{"compound": "Ga₄NP₂As", "space_group": "Cm", "method": "HSE06", "calculated band gap [eV]": 0.42}
{"compound": "HfSnO4", "space_group": "Cmmm", "method": "MS-B86bl", "calculated band gap [eV]": 2.60}
{"compound": "ZnRh₂Ti", "space_group": "P4/mmm", "method": "r2SCAN+rVV10", "calculated band gap [eV]": 0.00}
{"compound": "PdLaGe₂Si", "space_group": "I4mm", "method": "HISS", "calculated band gap [eV]": 0.00}
{"compound": "ordered ZnS₀.₄Se₀.₄Te₀.₂", "space_group": "R3m", "system": "biaxially strained by -1.5% in the (101̄0) plane", "method": "r2SCAN", "calculated band gap [eV]": 0.78}
{"compound": "VNbCa₃O₈", "space_group": "Cm", "method": "HSE06", "calculated band gap [eV]": 5.30}
{"compound": "Zn₂Cu₂CaB", "space_group": "P4/mmm", "system": "using the CaRu₂Zn₂B cell parameters", "method": "OFR2", "calculated band gap [eV]": 0.00}
{"compound": "Cs2AuAlH6", "space_group": "Cm", "method": "rMS-RPBEl", "calculated band gap [eV]": 4.22}